Compound, System, Functional, Remark, Result
gas-phase reaction WMeF5 → WF5 + Me, -, a collision-limit estimate on ωB97M(2)//PBE0-D3(BJ), not checked against measurements, log₁₀ of the upper-bound high-pressure-limit rate coefficient in s⁻¹ at 300 °C 0.3
gas-phase reaction Ru(PF3)4 → Ru(PF3)3 + PF3, -, a collision-limit estimate on r²SCAN-D4//PBE0-D3(BJ), not checked against measurements; a ground state's spin is unsure, log₁₀ of the upper-bound high-pressure-limit rate coefficient in s⁻¹ at 200 °C -1.3; log₁₀ of the upper-bound high-pressure-limit rate coefficient in s⁻¹ at 300 °C 2.3
gas-phase reaction WOCl4(NCMe) → WOCl4 + MeCN, NCMe: acetonitrile, a collision-limit estimate on PBE0-D3(BJ), not checked against measurements, log₁₀ of the upper-bound high-pressure-limit rate coefficient in s⁻¹ at 200 °C 10.7; log₁₀ of the upper-bound high-pressure-limit rate coefficient in s⁻¹ at 300 °C 11.8; log₁₀ of the upper-bound high-pressure-limit rate coefficient in s⁻¹ at 400 °C 12.6
the gas-phase reaction Ta(NMe2) → Ta + NMe2, -, a collision-limit estimate on CCSD(T)//PBE0-D3(BJ), not checked against measurements; spin-orbit coupling is treated only roughly; the program warned about an electronic state, log₁₀ of the upper-bound high-pressure-limit rate coefficient in s⁻¹ at 200 °C -17.6; log₁₀ of the upper-bound high-pressure-limit rate coefficient in s⁻¹ at 300 °C -11.7; log₁₀ of the upper-bound high-pressure-limit rate coefficient in s⁻¹ at 400 °C -7.6
gas-phase reaction CoF2 → CoF + F, -, a collision-limit estimate on CCSD(T)//PBE0-D3(BJ), not checked against measurements; the program warned about an electronic state; a large T1 diagnostic, log₁₀ of the upper-bound high-pressure-limit rate coefficient in s⁻¹ at 200 °C -44.4; log₁₀ of the upper-bound high-pressure-limit rate coefficient in s⁻¹ at 300 °C -33.7; log₁₀ of the upper-bound high-pressure-limit rate coefficient in s⁻¹ at 400 °C -26.3
the gas-phase reaction W(CO)5(NMe3) → W(CO)4(NMe3) + CO, -, a collision-limit estimate on PBE0-D3(BJ), not checked against measurements, log₁₀ of the upper-bound high-pressure-limit rate coefficient in s⁻¹ at 200 °C -1.5; log₁₀ of the upper-bound high-pressure-limit rate coefficient in s⁻¹ at 300 °C 2.0; log₁₀ of the upper-bound high-pressure-limit rate coefficient in s⁻¹ at 400 °C 4.4